Calculated properties

With r2SCAN ΔSCF on r2SCAN+rVV10 geometries, we obtain for a B atom (in BH2; bonded to 2 H, and to O and 3 Ru of the surface) of reacted BH3 (split into BH2 (on O and Ru) and H (on Ru)) on Ru(0001)-(2×2) with 0.25 ML of O in hcp sites (surface coverage 0.99 nm⁻²) (remark: not checked against measurements; other products may be lower) a ΔE_B(B 1s) relative to B bound to 3 H in BH3(g), with the adsorbate-free work function φ added to the Fermi-referenced E_B of -2.97 eV, an initial-state B 1s CLS vs B bonded to 3 H in BH3(g), after adding Φ of the adsorbate-free surface of 1.61 eV and a core-hole relaxation component of the boron 1s binding energy shift relative to B bonded to 3 H in an isolated BH3 molecule, vacuum-aligned by adding the work function of the adsorbate-free slab of -4.58 eV.
Calculations on gaseous SiH2(OEt) (name: ethoxodihydridosilicon) with ωB97M-V//ωB97X-D3(BJ) yield a proportion of Si 3p character in the vertically ionised molecular orbital of 59 %, a proportion of O 2p character in the vertically ionised molecular orbital of 14 %, a proportion of Si 3s character in the vertically ionised molecular orbital of 13 %, a proportion of H 1s character in the vertically ionised molecular orbital of 10 %, a fraction of the vertically ionized orbital outside the occupied free-atom shells of 4 % and an RMS radius of the orbital vacated by vertical ionization of 1.6 Å.
Calculations on S_O in monoclinic HfO2 (P2_1/c, No. 14) (4e Wyckoff site with mixed coordination by hafnium (3) and oxygen (1), ⟨d⟩ = 2.19 Å over all neighbours) with DD-RSH-CAM yield a transition level (+4/+2) above E_v of 2.23 eV, a transition level (+4/+2) below E_c of 4.56 eV, a transition level (+2/0) above E_v of 2.74 eV, a transition level (+2/0) below E_c of 4.04 eV, a transition level (0/-2) above E_v of 6.35 eV and a transition level (0/-2) below E_c of 0.43 eV.
Calculations on the initial uptake of bis(cyclopentadienyl)ruthenium after the inhibitor pyridine (100 Pa; a full layer wherever it stays) on bare TiN(100) versus amorphous SiO2 with 4.1 OH per nm² (P_prec = 10 Pa) with transition-state theory on r2SCAN+rVV10 (no better than guessing on published processes) (remark: this method missed its lab check on sticking probabilities; first steps on ideal surfaces, not a film's selectivity; one patch of a glass that a learned potential made; the slab has a lower form; this approach missed its lab check on selectivity; uptake on TiN(100) may be too low) yield a lg of the uptake rate on TiN(100) relative to that on SiO2, at 150 °C of -25.1, a lg of the uptake rate on TiN(100) relative to that on SiO2, at 250 °C of -21.1 and a lg of the uptake rate on TiN(100) relative to that on SiO2, at 350 °C of -18.3.
Calculations on an isolated neutral Cr–La atom pair (lowest electronic state obtained, classical binary collision, repulsive part of the potential only, energy in the centre-of-mass frame) with scalar-relativistic PBE0 (remark: not checked against measurements) yield a MTCS at 100 eV of 4.19 Å², a MTCS at 300 eV of 2.69 Å², a MTCS at 1000 eV of 1.48 Å² and a MTCS at 3000 eV of 0.782 Å².
Calculations on Na2PdH2 (I4/mmm, No. 139) (r2SCAN lattice parameters and atomic positions) with DFT-PBEsol yield an average Fermi velocity of 6.50 ×10⁵ m/s.
Calculations on an In atom (neighbours O at 2.18, 2.19, 2.20, 2.26 and 2.38 Å; H at 1.79 Å; nearest metal Zn at 3.04 Å; 1.79 Å from the defect) at an O vacancy holding one H (charge +1; as H on metal; the missing O was bonded to 3 In; nearest metals In at 2.0 Å, In at 2.3 Å, In at 2.5 Å, Zn at 3.6 Å and In at 3.7 Å) in amorphous In-Ga-Zn-O (In:Ga:Zn = 3:1:2) with DFT-r2SCAN (remark: such values missed their lab check, which had only other elements; a learned potential made the glass) yield a ¹¹⁵In NMR quadrupolar coupling parameter C_Q of -291 MHz and a quadrupolar asymmetry parameter η_Q of 0.57.
Calculations on bare Ni(111) following sulfur adsorption, 4.8 × 10¹⁴ cm⁻² S added (0.62 nm² slab cell) with r2SCAN+rVV10 (remark: from a provisional projection) yield an average per-bond ICOHP of a 3-fold nickel-coordinated sulfur adatom at an fcc site (S–Ni bonds) of -2.85 eV and an average order of the S–Ni bonds as given by ICOBI for added sulfur occupying an fcc hollow and attached to 3 Ni of 0.46.